First-principles data

At the DD-PBE0 on HSE06 geometries level, N on O's site next to N on O's site in rutile SnO2 (P42/mnm) (charge +2, spin 1, about C1 symmetry) (remark: such values missed their lab check; not corrected for spin contamination) shows a zero-field splitting D (spin-spin part only) of 17379 MHz and a size of the zero-field splitting E (spin-spin part only) of 285 MHz.